Computed values

Formula, System, Method, Remark, Result
the Σ31 (51-60) twin boundary in WC-type TaN, -, PBEsol, not checked against measurements; a lower structure may exist, excess energy of the grain boundary per unit area 2.525 J m-2
Σ35 (513)[11-2] symmetric tilt grain boundary in CsCl-type IrAl, -, PBEsol, not checked against measurements, excess energy of the grain boundary per unit area 1.565 J m-2
the asymmetric 48.6° grain boundary (2 -5 0)/(-14 -1 8) (Σ87) in CsCl-type NiAl, -, RPBE, not checked against measurements, excess energy of the grain boundary per unit area 1.18 J m-2
(123) TB in C54 TiSi₂, axis convention a < b < c (shortest to longest), RPBE, not checked against measurements; a lower structure may exist, excess energy of the grain boundary per unit area 1.424 J m-2
Σ5 (11 7 0)/(13 1 0)[001] asymmetric tilt grain boundary in bcc Mo, -, RPBE, the same calculation in r2SCAN missed its lab check, excess energy of the grain boundary per unit area 1.871 J m-2
(001) twin boundary in the monoclinic phase of HfO₂, -, HSE06, not checked against measurements; may depend on the cell's size, excess energy of the grain boundary per unit area 0.516 J m-2
Σ21 (541)[-111] symmetric tilt grain boundary in rock-salt TiN, -, PBEsol, not checked against measurements, excess energy of the grain boundary per unit area 2.485 J m-2
Σ7 (111) twist grain boundary in fcc Al, -, RPBE, the same calculation in r2SCAN missed its lab check, excess energy of the grain boundary per unit area 0.227 J m-2
the Σ3 (552)/(112)[1-10] asymmetric tilt grain boundary in fcc Ir, -, r²SCAN, this method missed its lab check, "excess energy of the grain boundary per unit area 0.777 J m-2; excess volume divided by interface area, δV 0.15 Å"
Σ13[001](510) symmetrical tilt grain boundary in FCC gold, -, PBEsol, the same calculation in r2SCAN missed its lab check, excess energy of the grain boundary per unit area 0.548 J m-2
Σ41 (540)[001] symmetric tilt grain boundary in CsCl-type RuAl, -, PBEsol, not checked against measurements; a lower structure may exist; may depend on the cell's size, excess energy of the grain boundary per unit area 1.401 J m-2
Σ17 (223)[1-10] symmetric tilt grain boundary in L12 Al3Sc, -, r²SCAN, not checked against measurements, "excess energy of the grain boundary per unit area 0.82 J m-2; excess volume divided by interface area, δV 0.25 Å"
(11-22)[1-100] symmetric tilt grain boundary in AlB2-type TiB2, -, r²SCAN, not checked against measurements, "excess energy of the grain boundary per unit area 2.345 J m-2; excess volume divided by interface area, δV 0.23 Å"
the Σ43 (335)[1-10] symmetric tilt grain boundary in fcc Rh, -, PBEsol, the same calculation in r2SCAN missed its lab check; a lower structure may exist; may depend on the cell's size, excess energy of the grain boundary per unit area 1.332 J m-2
(314̄1) twin boundary in A3 Ti, -, PBEsol, the same calculation in r2SCAN missed its lab check; may depend on the cell's size; the boundary is a wide layer, excess energy of the grain boundary per unit area 0.554 J m-2
Σ13 (431)[-111] symmetric tilt grain boundary in bcc Nb, -, r²SCAN, this method missed its lab check, "excess energy of the grain boundary per unit area 1.034 J m-2; excess volume divided by interface area, δV 0.09 Å"